Calculated properties

formula, case, theory, remark, IAO atomic charge of carbon in the electronic ground state [e]
heterostructure of SiO2 on 4H-SiC with (11-20) substrate orientation, C atom (bonded to 1 H at 1.09 Å and 3 Si at 1.86 to 1.87 Å; bonded to the added H; 0.7 Å into the 4H-SiC from the interface) at a Si vacancy with added 2 H (charge 0; 2.1 Å into the 4H-SiC from the interface) in a stack, HSE06 hybrid DFT, one small model of the interface, -1.07